Simulation summary

HfSeH2 (R-3m, rhombohedral), -2% biaxial strain in the (0001) plane / optB88-vdW / energy relative to the unstrained cell: 8.637 meV/atom / mean in-plane stress, positive in tension: -5.650 GPa
BiGaO3 (Cm, monoclinic), at 3 GPa / DFT-LDA / calculated band gap: 2.03 eV
anti-CdI2-type Ti2O (P-3m1), -1% uniaxial strain along [1-100] / r²SCAN / density of states within about 0.2 eV of the Fermi level: 0.327 states/eV per atom / mean Fermi velocity: 4.206 10⁵ m/s / energy relative to the unstrained cell: 1.154 meV/atom / uniaxial stress, positive in tension: -2.977 GPa
BaSrCuO2Se (I4/mmm) / LDA+U (remark: doubtful: it includes the strain energy of another functional's geometry) / energy of mixing from Ba2CuO2Se and Sr2CuO2Se in the P4/mmm structure: 16.01 meV/atom